First-principles data

compound; space group; case; theory; remark; result
MnVS4; P-6m2; -; LDA; doubtful: it includes the strain energy of another functional's geometry; energy of formation -0.92 eV per atom
iron nickel oxide FeNi2O3; P-3m1; -; CHGNet 0.3.0 (machine-learned potential); without LO-TO splitting; top optical phonon 379 cm⁻¹
MgAlPO5; P21/c; +3.38% shear strain between [010] and [001]; PET-OMat-S (machine-learned potential); -; "energy relative to the unstrained cell 2.095 meV/atom; shear stress 1.538 GPa"
manganese telluride MnTe; P6_3/mmc; at 6 GPa; r2SCAN; doubtful; density of states within about 0.2 eV of the Fermi level 0.239 states/eV per atom